Computed values

formula, symmetry, system, method, mean isomer shift against InSb [mm/s]
CaMgSb2, Pnma, Sb-121 Mossbauer data, r2SCAN+rVV10, -0.10
Sr2Rh4BiSb3, P-4m2, Sb-121 Mossbauer data, r2SCAN, 1.45
Zr11Sb18, I-42d, Sb-121 Mossbauer data, r2SCAN, -0.14
Ba3Sb2S7, C2/c, Sb-121 Mossbauer data, r2SCAN+rVV10, -3.56
Sm9Sb5O5, P4/n, Sb-121 Mossbauer data, r2SCAN, 1.54
FeCuSb4, P2/m, Sb-121 Mossbauer data, r2SCAN, -1.15
Ba2NiPt4Sb3, P-4m2, Sb-121 Mossbauer data, r2SCAN, 1.27
Sb3Te2S8, C2/m, Sb-121 Mossbauer data, r2SCAN+rVV10, -7.22